Simulation summary

Q: What does r2SCAN+U give for FeMnO5V in Cmc21, no. 36?
A: The compression modulus is 97 GPa.

Q: What does r2SCAN+rVV10 give for Se4SnY2 in Cmc21, no. 36?
A: The compression modulus is 45 GPa.

Q: What does r2SCAN+U give for Mo2NiO6 in Pbcn, no. 60?
A: The compression modulus is 182 GPa.

Q: What does DFT-r2SCAN give for MgO6Sc2Zr in R3, no. 146?
A: The compression modulus is 174 GPa.

Task: estimate the DFT-r2SCAN result for AuBiO2 in P21/m, no. 11.
Answer: compression modulus 62 GPa

Q: What does DFT-r2SCAN give for Co7H in R-3m, no. 166?
A: The compression modulus is 207 GPa.

Q: What does DFT-r2SCAN give for MoMn5C2 in Cmmm?
A: The compression modulus is 145 GPa.

Q: What does DFT-PBEsol give for CoHf4Pd5Sn4 in P-42m, no. 111?
A: The compression modulus is 148 GPa.

Task: estimate the DFT-r2SCAN result for YFeOs in Cmcm.
Answer: compression modulus 147 GPa

Task: estimate the r2SCAN+rVV10 result for Hg3ZnTe4 in I-42m.
Answer: compression modulus 45 GPa

Task: estimate the DFT-r2SCAN result for C7Re10W2 in P-6m2, no. 187.
Answer: compression modulus 421 GPa

Task: estimate the DFT-r2SCAN result for Co5GaIr2 in Cmmm, no. 65.
Answer: compression modulus 213 GPa

Task: estimate the DFT-r2SCAN result for gurimite (Ba3O8V2).
Answer: compression modulus 79 GPa

Task: estimate the DFT-r2SCAN result for CoFe4V in P4/mmm, no. 123.
Answer: compression modulus 166 GPa

Q: What does DFT-r2SCAN give for B3MnRe3Tc3 in P63mc, no. 186?
A: The compression modulus is 314 GPa.

Task: estimate the DFT-r2SCAN result for CoGd in I41/amd, no. 141.
Answer: compression modulus 71 GPa

Task: estimate the DFT-r2SCAN result for Fe3Ga2Mn6SiTi6 in P-3m1, no. 164.
Answer: compression modulus 111 GPa

Q: What does r2SCAN+D4 give for nevskite (BiSe)?
A: The compression modulus is 33 GPa.

Q: What does DFT-r2SCAN give for GaGe2LiMn2 in P4mm, no. 99?
A: The compression modulus is 59 GPa.

Q: What does DFT-r2SCAN give for AlFe8 in R-3, no. 148?
A: The compression modulus is 164 GPa.

Task: estimate the r2SCAN+U result for AsCaFeO5 in P212121, no. 19.
Answer: compression modulus 79 GPa

Task: estimate the r2SCAN+U result for CuGaMnO4Zn in I-4, no. 82.
Answer: compression modulus 134 GPa

Q: What does DFT-r2SCAN give for Hf2W3Mo2Zn in P4/mmm?
A: The compression modulus is 201 GPa.

Task: estimate the DFT-r2SCAN result for Fe6GaNiRh4 in I-4m2, no. 119.
Answer: compression modulus 203 GPa